Formula  Case  Method  Remark  Result
metal-ferroelectric-metal stack of (001)-oriented P4mm KNbO₃ and Pt(001) electrodes at zero bias  16 cation planes thick, ending in NbO2 below and KO above, fcc Pt strained to fit the film, abrupt single-domain model, polarized toward the top interface, planes counted from the interface that the polarization points away from  r2SCAN+rVV10  not checked against measurements  electronic density of states D(EF) in cation layer 13 0.0039 per eV per cation; electronic density of states D(EF) in cation layer 14 0.00011 per eV per cation; electronic density of states D(EF) in cation layer 15 0.046 per eV per cation; electronic density of states D(EF) in cation layer 16 0.019 per eV per cation
(001)-oriented tetragonal P4mm BaTiO₃ sandwiched between a SrO-terminated SrRuO₃(001) bottom electrode and a SrO-terminated SrVO₃(001) top electrode, electrodes shorted  17 cation planes thick, ending in TiO2, cubic perovskite SrRuO3 and cubic perovskite SrVO3 strained to fit the film, abrupt single-domain model, polarized away from the top interface, reached by spontaneous reversal from the opposite polarity, planes counted from the interface that the polarization points away from  r2SCAN+rVV10  not checked against measurements  electronic density of states D(EF) in cation layer 13 0.00034 per eV per cation; electronic density of states D(EF) in cation layer 14 3.2e-05 per eV per cation; electronic density of states D(EF) in cation layer 15 0.0048 per eV per cation; electronic density of states D(EF) in cation layer 16 0.0014 per eV per cation; electronic density of states D(EF) in cation layer 17 0.080 per eV per cation